Simulation summary

| Crystal | Space group | System | Theory | Calculated electronic band gap [eV] |
|---|---|---|---|---|
| La$_{2}$AuGe | Fm-3m, No. 225 | (110) slab, 10.5 Å thick | HISS+SOC | 0.00 |